Simulation summary

Co₄Al₃Fe (P4/mmm, #123) by MACE-MPA-0 (machine-learned potential) → elastic constant C44 137.2 GPa
CdMn₃Te₄ (P3̄m1, #164) by SevenNet-0 (machine-learned potential) (remark: not the ground state) → elastic constant C44 3.54 GPa
Nb₂Se₈I (I422, #97) by PET-MAD-S 1.6 (machine-learned potential) → elastic constant C44 3.70 GPa
AgSrN (P42/mmc) by PET-MAD-S 1.6 (machine-learned potential) → elastic constant C44 28.32 GPa, Poisson's ratio (Hill average) 0.280, longitudinal speed of sound in a polycrystal 4.609 km/s, transverse speed of sound in a polycrystal 2.549 km/s, elastic Debye temperature 312.9 K